Calculated properties

At the DFT-LDA level, a neutral Ge vacancy (next to 4 Si) in SnSi4Ge5 (space group I-4) (40-atom cell) shows a calculated energy separation between the highest filled and lowest empty states of 0.000 eV.
According to B3LYP, KNaLi6Pb2O8 (space group P1) has a calculated energy separation between the highest filled and lowest empty states of 3.187 eV.
According to rVV10, the neutral point defect V_C (site 7 of 8) in HfSi7C8 (space group Pm) (periodic cell with 32 atoms) (remark: doubtful: the moment doesn't fit the electron count, so bands are partly filled on this k-mesh) has a calculated energy separation between the highest filled and lowest empty states of 0.000 eV.
According to GGA-PBEsol, the point defect Al_Cd in CdO (space group F-43m) (1 out of 16) has a calculated energy separation between the highest filled and lowest empty states of 0.000 eV.
At the GGA-PBE level, the point defect Se_N (site 3 of 4) in Sc5AlN6 (space group P2/m) (1 out of 12) shows a calculated energy separation between the highest filled and lowest empty states of 0.000 eV.
According to DFT-LDA, the point defect Bi_Sn (site 3 of 3) in ordered Si0.5Sn0.5 (space group Imm2) (6.67% Bi-doped, under -1.2% (001) epitaxial strain) has a calculated energy separation between the highest filled and lowest empty states of 0.000 eV.
At the DFT-LDA level, the point defect Bi_Te in ordered Hg0.5Zn0.5Te (space group P-4m2) (dopant: Bi, 25%) shows a calculated energy separation between the highest filled and lowest empty states of 0.000 eV.
According to r²SCAN+rVV10, the neutral point defect Te_i in 2H-MoTe2 (space group P63/mmc) (periodic cell with 24 atoms) (remark: doubtful: the moment doesn't fit the electron count, so bands are partly filled on this k-mesh) has a calculated energy separation between the highest filled and lowest empty states of 0.000 eV.
According to GGA-PBEsol, a neutral Se-on-Te antisite (site 1 of 3) in Sb4SeTe5 (space group P-1) (30-atom cell) has a calculated energy separation between the highest filled and lowest empty states of 0.058 eV.
At the WC level, the point defect Al_Hg (next to 1 S and 3 Se) in HgZn2S2Se (space group P3m1) (dopant: Al, 25%) shows a calculated energy separation between the highest filled and lowest empty states of 0.000 eV.
According to GGA-PBE, Ga2AlAs2Sb (space group P3m1) has a calculated energy separation between the highest filled and lowest empty states of 0.000 eV.
According to GGA-PBEsol, the neutral point defect V_Ge (site 2 of 2) in ordered Ge0.125Si0.875 (space group Pm) (periodic cell with 32 atoms) has a calculated energy separation between the highest filled and lowest empty states of 0.000 eV.
According to r2SCAN meta-GGA, the neutral point defect Cu_Ga in InCuGa2O4 (space group P-6m2) (periodic cell with 32 atoms) (remark: doubtful: the moment doesn't fit the electron count, so bands are partly filled on this k-mesh) has a calculated energy separation between the highest filled and lowest empty states of 0.000 eV.
According to HSE06+D3(BJ), the point defect P_Se (next to 3 Bi and 3 Sb) in BiSb3Se3Te3 (space group Cm) (1 out of 9) has a calculated energy separation between the highest filled and lowest empty states of 0.000 eV.
According to HSE06 hybrid DFT, the point defect In_Pb in tetragonal PbTiO3 (space group P4mm) (dopant: In, 25%) has a calculated energy separation between the highest filled and lowest empty states of 1.023 eV, a total spin magnetic moment of the cell of 0.999 μ_B and a maximum spin magnetic moment on a single atom of 0.467 μ_B.
At the GGA-PBEsol level, ordered Cd0.5Zn0.5O (space group P3m1) shows a calculated energy separation between the highest filled and lowest empty states of 0.000 eV and a calculated maximum bandgap in the neighbourhood of the Fermi energy of 0.358 eV.
At the HSE06 hybrid DFT level, TaP (space group I41md) shows a calculated energy separation between the highest filled and lowest empty states of 0.100 eV.
According to r2SCAN meta-GGA, a neutral Sb-on-As antisite (site 2 of 4) in Ga7PAs4Sb2 (space group Cm) (42-atom cell) has a calculated energy separation between the highest filled and lowest empty states of 0.073 eV.
According to PBEsol+D3(BJ), the point defect Te_As (site 3 of 7) in In3Ga2Al2As7 (space group R3m) (dopant: Te, 14.3%) has a calculated energy separation between the highest filled and lowest empty states of 0.000 eV.
At the PBE+D3(BJ) level, the point defect C_N (site 2 of 8) in ordered Ga0.125Al0.875N (space group Pm) (dopant: C, 12.5%) shows a calculated energy separation between the highest filled and lowest empty states of 0.000 eV.
According to DFT-LDA, a neutral Ge-on-Si antisite in Ge3Si (space group R-3m) (under +1% of biaxial strain in the (0001) plane ({111} on the underlying cubic axes), 32-atom cell) has a calculated energy separation between the highest filled and lowest empty states of 0.000 eV.
According to GGA-PBEsol, the neutral point defect V_N (site 2 of 6) in InGaAl4N6 (space group P3m1) (periodic cell with 36 atoms) has a calculated energy separation between the highest filled and lowest empty states of 0.000 eV.
At the PBE+D3 level, a neutral P-on-Be antisite in K4BePAs (space group R3m) (28-atom cell) shows a calculated energy separation between the highest filled and lowest empty states of 0.410 eV.
At the r2SCAN meta-GGA level, the point defect In_Hg (next to 4 Te) in Cd2Hg2SeTe3 (space group R3m) (1 out of 8) shows a calculated energy separation between the highest filled and lowest empty states of 0.000 eV.